Simulation summary

| Compound | Functional | Remark | Result |
|---|---|---|---|
| Dy on SiGe(110) | r²SCAN with HSE06 band edges | 4f levels left out | n-SBH 0.73 eV; p-SBH 0.31 eV |
| Ta3Zn on an amorphous HfO2 substrate | DFT-r2SCAN | a learned potential made the glass; this method failed a lab check: effective work function on HfO₂ | effective workfunction Φ_eff 3.825 eV |
| rhombohedral oxyfluoride-type YOF(0001) with an In(101) overlayer | r²SCAN+rVV10 | - | interfacial distance 2.91 angstrom |
| amorphous Hf0.9Sr0.1O1.16N0.5/GaN insulator-semiconductor interface | DFT-r2SCAN | a learned potential made the glass | density of the dielectric 8.810 g/cc; relative permittivity of the insulating film at optical frequencies 4.774 |